Within DFT-HSE06, Mn incorporated on the Al sublattice in zincblende aluminum monophosphide is found to have a nearest-neighbour Mn–P distance, charge state +1 of 2.40 Å, a Mn dopant offset from the lattice site at q = +1 of 0.03 Å, a nearest-neighbour Mn–P distance, charge state 0 of 2.41 Å, a Mn dopant offset from the lattice site at q = 0 of 0.01 Å, a nearest-neighbour Mn–P distance, charge state -1 of 2.43 Å and a Mn dopant offset from the lattice site at q = -1 of 0.02 Å.